DFT results

With DFT-r2SCAN, we obtain for BaMn2SbBi (space group P3m1) a net magnetization of 0.0 μB per atom.
With DFT-r2SCAN, we obtain for CsMnSn3O8 (space group Pc) a net magnetization of 0.3 μB per atom.